Computed values

KMn2Zn2As3 in R-3m
functional: r2SCAN
net magnetic moment μ: 0.00 μB per atom

LaPtSb in P63mc
functional: r2SCAN+rVV10
net magnetic moment μ: 0.00 μB per atom